Hg2SnGeAs4 (I-4) | r2SCAN+rVV10 | As 4p projected DOS at the Fermi level (states/eV per As atom) 0.007